| Compound | Space group | Functional | Heat of formation [eV per atom] |
|---|---|---|---|
| LaPt₄Zn | Cmmm | MACE-MPA-0 (machine-learned potential) | -0.84 |